Simulation summary

We ran r²SCAN on an In atom (neighbours O at 2.05, 2.17, 2.18, 2.19, 2.29 and 2.60 Å; nearest metal Zn at 3.14 Å; 4.47 Å from the defect) at an O vacancy (charge +1; the missing O was bonded to 2 Ga and 1 Zn; nearest metals Ga at 1.8 Å, Ga at 1.8 Å, Zn at 2.2 Å, Ga at 3.2 Å and In at 3.4 Å) in amorphous InGaZnO4 of low density (5.24 g/cm³) (remark: not checked against measurements; a learned potential made the glass; this method's Ga and In couplings were 30 to 70% too small in two measured radicals; the isotropic part lacks core polarization; this form is never the stable one in HSE06) and found that its isotropic ¹¹⁵In hyperfine coupling is 93.3 MHz, its principal ¹¹⁵In hyperfine value (smallest in size) is 90.8 MHz, its principal ¹¹⁵In hyperfine value (middle in size) is 91.0 MHz and its principal ¹¹⁵In hyperfine value (largest in size) is 98.0 MHz.